Within r2SCAN+rVV10, a neutral Ag-on-V antisite in AgCu2VSe4 (P-42m) (32-atom cell) (remark: doubtful: the moment doesn't fit the electron count, so bands are partly filled on this k-mesh) is found to have a total spin magnetic moment of the cell of 3.608 Bohr magnetons and a maximum site-projected spin moment of 0.315 Bohr magnetons.
Within GGA-PBEsol, Zn_Cu in Ag₂CuTaTe₄ (No. 111) (1-in-4 replacement) (remark: doubtful) is found to have a total spin magnetic moment of the cell of 0.092 Bohr magnetons and a maximum site-projected spin moment of 0.027 Bohr magnetons.
Within r²SCAN, Cl_S (site 5 of 6) in HgS₆Zn₅ (No. 156) (1-in-24 replacement) (remark: doubtful: the moment doesn't fit the electron count, so bands are partly filled on this k-mesh) is found to have a total spin magnetic moment of the cell of 0.555 Bohr magnetons and a maximum site-projected spin moment of 0.028 Bohr magnetons.
Mg substituting for In (site 4 of 4) in In2SiO5 (P-1) (1 in 8) was studied in LDA (remark: doubtful: the moment doesn't fit the electron count, so bands are partly filled on this k-mesh), where its total spin magnetic moment of the cell equals 0.855 Bohr magnetons and its maximum site-projected spin moment equals 0.114 Bohr magnetons.
As_Be× in AsBeHSr (No. 129) (32 atoms/cell) was studied in LAK (remark: doubtful), where its total spin magnetic moment of the cell equals 0.259 Bohr magnetons and its maximum site-projected spin moment equals 0.047 Bohr magnetons.
Ti substituting for La in La2Sn2O7 (Fd-3m) (1 in 8) was studied in r2SCAN+D3(BJ)-ATM, where its total spin magnetic moment of the cell equals 1 Bohr magnetons and its maximum site-projected spin moment equals 0.734 Bohr magnetons.
Within GGA-PBEsol, Sn_In in Ag₂Cl₆InNa (No. 146) (1-in-4 replacement) is found to have a total spin magnetic moment of the cell of 1 Bohr magnetons and a maximum site-projected spin moment of 0.248 Bohr magnetons.
V_N× (site 1 of 4) in Mg₂N₄SiSn (No. 4) (32 atoms/cell) was studied in LDA, where its total spin magnetic moment of the cell equals 0.998 Bohr magnetons and its maximum site-projected spin moment equals 0.290 Bohr magnetons.
Within TASK, a neutral Li vacancy in LiO (P42/mnm) (32-atom cell) is found to have a total spin magnetic moment of the cell of 1 Bohr magnetons and a maximum site-projected spin moment of 0.345 Bohr magnetons.
Within vdW-DF-C09, Cu_Hg (next to 4 Te) in Hg₂STe₂Zn (No. 156) (1-in-8 replacement) (remark: doubtful: the moment doesn't fit the electron count, so bands are partly filled on this k-mesh) is found to have a total spin magnetic moment of the cell of 0.627 Bohr magnetons and a maximum site-projected spin moment of 0.102 Bohr magnetons.
Within r²SCAN, Al substituting for Fe in FeB2O4 (C2/c) (1 in 4) (remark: not the ground state) is found to have a total spin magnetic moment of the cell of 11 Bohr magnetons and a maximum site-projected spin moment of 3.395 Bohr magnetons.
Bᵢ× in CrGaPd₁₄ (No. 123) (32 atoms/cell) was studied in HSE12 (remark: doubtful), where its total spin magnetic moment of the cell equals 2.904 Bohr magnetons.
V_U× in AsTeU (No. 129) (24 atoms/cell) was studied in HISS, where its total spin magnetic moment of the cell equals 14.02 Bohr magnetons and its maximum site-projected spin moment equals 1.983 Bohr magnetons.
Po_Pb× in rock salt lead polonide (32 atoms/cell) was studied in BEEF-vdW (remark: doubtful), where its total spin magnetic moment of the cell equals 0.246 Bohr magnetons and its maximum site-projected spin moment equals 0.055 Bohr magnetons.
Cu_Co in Ac₂CoO₆Sn (No. 12) (1-in-4 replacement) was studied in GGA-PBEsol (remark: not the ground state), where its total spin magnetic moment of the cell equals 10 Bohr magnetons and its maximum site-projected spin moment equals 2.578 Bohr magnetons.
Mo_Fe (site 1 of 4) in Co₄Fe₄NiPt (No. 99) (1-in-16 replacement) was studied in GGA-PBEsol (remark: doubtful), where its total spin magnetic moment of the cell equals 71.17 Bohr magnetons.